{"compound": "CdP₂", "space_group": "Pna2₁, orthorhombic", "system": "+2.4% (001) biaxial strain, out-of-plane dimension fixed", "method": "DFT (r2SCAN)", "E(ε) − E(0) [meV per atom]": 11.61, "average in-plane stress (σxx + σyy)/2 (tensile > 0) [GPa]": 3.138}
{"compound": "Rb₂TeO₃", "space_group": "P321, trigonal", "system": "+0.75% (0001) biaxial strain", "method": "hybrid DFT (HSE06)", "calculated Eg (direct) [eV]": 4.975, "E(ε) − E(0) [meV per atom]": 0.433, "average in-plane stress (σxx + σyy)/2 (tensile > 0) [GPa]": 0.388}